[r2SCAN] LaMg₈Al₄ in I4/mmm, #139: V/N = 21.5 Å³/atom
[r2SCAN] AgPd₂S₃ in P3̄m1, #164: first-order pressure coefficient of the electronic gap = -20.9 meV/GPa, calculated ∂E_g/∂(ln V) = 1.37 eV, calculated a_V (lowest direct gap) = 2.05 eV, bulk modulus (K) = 65.8 GPa
[r²SCAN+rVV10] K₃Ac₃ZrS₈ in R3̄m, #166: ΔE_f = -2.09 eV per atom
[r2SCAN] Ni₄Pd₃Pt₂ in C2/m, #12: ΔE_f = -0.04 eV per atom